First-principles data

Crystal & Functional & Remark & Result \\
\hline
V_O+H complex in a-GaZnO with Ga:Zn = 5:1 & HSE06 & a learned potential made the glass; not checked against measurements; leaves out levels buried in the valence band & standard deviation over sites of the filled Kohn-Sham defect level (charge -1) 0.24 eV \\
H_i in a-SnO2 & HSE06 & a learned potential made the glass; not checked against measurements; leaves out levels buried in the valence band; some of its traps are shallow in r2SCAN, and may ionise in a larger cell & standard deviation over sites of the filled Kohn-Sham defect level (charge -1, as a hydroxyl beside two trapped electrons) 0.50 eV \\